Calculated properties

We ran r2SCAN-D4/SMD//B3LYP-D4 on the aqueous cleavage of the Si-Si bond of SiH(SiH3)F-SiH3 (a cluster model of silicon) by OH⁻ (3 further explicit waters, etchant at 1 mol/L, associative path) (remark: this method missed its lab check) and found that its ΔG_TS1 vs. isolated reactants (Si–O bond making plus 2 H transfers, T = 25 °C) is 26.3 kJ mol⁻¹.
When H3PO4-mediated Si–N bond breaking with H3O⁺ participation in the Si(NH2)2(OH)-N(SiH3)2 cluster model of SiN_x in aqueous media (3 more waters included explicitly, 1 mol dm⁻³ etchant with its components already associated, proceeds associatively) is calculated with ωB97M-V/C-PCM//B3LYP-D4 (remark: this method missed its lab check; in ωB97M-V/SMD it lies below a neighboring minimum, so is no barrier from that side), the ΔG‡(TS1) vs. separated reactants (Si–O formation, 25 °C) is -9.5 kJ mol⁻¹.
When the aqueous cleavage of the Si-O bond of SiF3-OSiH3 (a cluster model of SiO2) by HF2⁻ (no further explicit waters, etchant at 1 mol/L, associative path) is calculated with DLPNO-CCSD(T)/CBS//B3LYP-D4 plus ωB97M-V/SMD solvation (remark: this method missed its lab check; no saddle was found, so a constrained structure stands in for it; with so few waters the separated reactants lie too high, so the etchant seems too reactive), the ΔG‡(TS1) vs. separated reactants (Si–F formation, 25 °C) is 19.6 kJ mol⁻¹.
We ran PBE0-D3(BJ)/SMD//B3LYP-D4 on Si(OSiH3)(OH)F-OSiH3 + NH4⁺/F⁻ (aqueous Si–O cleavage, SiO2 cluster model) (3 more waters included explicitly, 1 mol dm⁻³ etchant with its components already associated, proceeds associatively) (remark: this method missed its lab check; in ωB97M-V/SMD it lies below a neighboring minimum, so is no barrier from that side) and found that its ΔG‡(TS1) vs. separated reactants (Si–F formation, 25 °C) is 25.5 kJ mol⁻¹ and its Gibbs free energy change from the isolated reactants to the second transition state (involving 2 H transfers) at 25 °C is 55.7 kJ mol⁻¹.
We ran DLPNO-CCSD(T)/CBS//B3LYP-D4 plus ωB97M-V/SMD solvation on aqueous-phase scission of the silicon–germanium bond in SiH2(GeH3)-GeH3 (a molecular model for SiGe) by the F⁻ ion (no additional explicit H2O molecules, 1 mol/L etchant, associative route) (remark: this method missed its lab check; no saddle was found, so a constrained structure stands in for it; with so few waters the separated reactants lie too high, so the etchant seems too reactive) and found that its ΔG‡(TS1) vs. separated reactants (Si–F formation, 25 °C) is 23.7 kJ mol⁻¹ and its relative free energy of TS2 at 25 °C (Si-Ge cleavage, separated reactants taken as zero) is -10.7 kJ mol⁻¹.
We ran r2SCAN-D4/SMD//B3LYP-D4 on aqueous-phase oxidation of the Ge-Ge bond of Ge(GeH3)2(OH)-GeH3 (Ge cluster model) by H2O2 + F⁻ (stepwise oxidation mechanism, with 3 additional explicit waters, etchant as a preformed complex at 1 M) (remark: this method missed its lab check; in ωB97M-V/SMD it lies below a neighboring minimum, so is no barrier from that side) and found that its ΔG_TS1 vs. isolated reactants (Ge–O bond making plus 2 H transfers, T = 25 °C) is 57.2 kJ mol⁻¹.
We ran ωB97M-V/C-PCM//B3LYP-D4 on the aqueous cleavage of the In-P bond of In(OH)2(H2O)-PH2 (a cluster model of InP) by water (no further explicit waters, etchant at 1 mol/L, hydrolysis) (remark: this method missed its lab check; includes the metal's uptake of water; the metal may hold too few waters) and found that its Gibbs energy of the first transition state relative to the separated reactants, 2 H transfers, 25 °C is 104.9 kJ mol⁻¹, its ΔG(intermediate) vs. separated reactants (bond intact, no new ligand on the metal except H2O, 25 °C) is 37.6 kJ mol⁻¹ and its relative free energy of TS2 at 25 °C (In-P cleavage, separated reactants taken as zero) is 51.5 kJ mol⁻¹.
When the aqueous cleavage of the Si-O bond of SiF3-OSiH3 (a cluster model of SiO2) by OH⁻ (1 further explicit water, etchant at 1 mol/L, associative path) is calculated with DLPNO-CCSD(T)/CBS//B3LYP-D4 plus ωB97M-V/SMD solvation (remark: this method missed its lab check; no saddle was found, so a constrained structure stands in for it; with so few waters the separated reactants lie too high, so the etchant seems too reactive), the Gibbs free energy of the first transition state (Si-O bond formation and H transfer) relative to the separated reactants at 25 °C is 30.5 kJ mol⁻¹.
When the Si(SiH3)3-H + HO2⁻ reaction (aqueous Si-H oxidation, cluster model of Si) (1 extra explicit H2O, etchant concentration 1 mol/L, multi-step oxidative route) is calculated with ωB97M-V/SMD//B3LYP-D4 (remark: this method missed its lab check; in ωB97M-V/SMD it lies below a neighboring minimum, so is no barrier from that side; with so few waters the separated reactants lie too high, so the etchant seems too reactive), the ΔG‡(TS1) vs. separated reactants (Si–O formation, 25 °C) is 25.6 kJ mol⁻¹.
When the breaking of the In-P bond in a cluster model of InP, InCl2(H2O)-PH2, on reaction with HF in the aqueous phase (1 M etchant, 3 more waters treated explicitly, bond from the metal to the incoming group forms first) is calculated with PBE0-D3(BJ)/SMD//B3LYP-D4 (remark: this method missed its lab check; includes the metal's uptake of water; the metal may hold too few waters), the free energy of activation for step 1 (hydrogen transfer) relative to the separate reactants at 25 °C is 62.8 kJ mol⁻¹ and the ΔG_rel of the first intermediate vs. separated reactants, bond still intact, metal without any new group except water, 25 °C is 18.8 kJ mol⁻¹.
We ran LC-ωPBE-D3(BJ)/SMD//B3LYP-D4 on HF2⁻ attack, with NH4⁺ present, on the B-O bond of the BSG cluster BF2-OSi(OH)3 in water (3 more waters included explicitly, 1 mol dm⁻³ etchant with its components already associated, proceeds associatively) (remark: this method missed its lab check; no saddle was found, so a constrained structure stands in for it) and found that its Gibbs free energy of the first transition state (B-F bond formation and H transfer) relative to the separated reactants at 25 °C is 12.1 kJ mol⁻¹ and its free energy of the third transition state (B-O bond breaking) with respect to the isolated reactants at 25 °C is 51.6 kJ mol⁻¹.
We ran ωB97M-V/C-PCM//B3LYP-D4 on the wet chemical oxidation of the Si-Si bond in silicon (cluster model Si(SiH3)F2-SiH3) by aqueous HO2⁻ (stepwise oxidative pathway, 1 M etchant, 2 added explicit waters) (remark: this method missed its lab check; in ωB97M-V/SMD it lies below a neighboring minimum, so is no barrier from that side) and found that its ΔG‡(TS1) vs. separated reactants (Si–O formation, 25 °C) is 16.5 kJ mol⁻¹.
We ran ωB97M-V/SMD//B3LYP-D4 on the aqueous cleavage of the Ge-Ge bond of Ge(OGeH3)2(GeH3)-GeH3 (a cluster model of germanium under its native oxide) by water (microsolvated by 3 additional waters, in pure water, associative channel) (remark: this method missed its lab check; in ωB97M-V/SMD it lies below a neighboring minimum, so is no barrier from that side) and found that its ΔG_TS1 vs. isolated reactants (Ge–O bond making plus 2 H transfers, T = 25 °C) is 102.2 kJ mol⁻¹ and its ΔG(separated reactants → H-transfer TS3) at 25 °C is 116.0 kJ mol⁻¹.
When the NH3-aided aqueous reaction of water with the SiGe model cluster GeH3-SiH3 that breaks the Ge–Si bond (1 M etchant, +3 explicit H2O, direct reaction, no adduct formed) is calculated with ωB97M-V/SMD//B3LYP-D4 (remark: this method missed its lab check; no saddle was found, so a constrained structure stands in for it), the Gibbs free energy of the first transition state (Ge–O formation, Ge–Si cleavage and H transfer) relative to the separated reactants at 25 °C is 150.2 kJ mol⁻¹.
We ran ωB97M-V/C-PCM//B3LYP-D4 on breaking of the Si-Si bond in SiF3-SiH2PH2 by OH⁻ in water (P-doped silicon modelled as a cluster) (3 additional explicit water molecules, 1 M etchant, associative mechanism) (remark: this method missed its lab check; no saddle was found, so a constrained structure stands in for it) and found that its Gibbs free energy of the first transition state (Si-O bond formation and H transfer) relative to the separated reactants at 25 °C is 41.5 kJ mol⁻¹.
When the aqueous cleavage of the Si-O bond of SiF3-OSi(OH)3 (a cluster model of SiO2) by water (4 further explicit waters, in pure water, associative path) is calculated with ωB97M-V/SMD//B3LYP-D4 (remark: this method missed its lab check; the vibrations don't confirm a saddle), the ΔG‡(TS1) vs. separated reactants (Si–O formation, 25 °C) is 22.3 kJ mol⁻¹.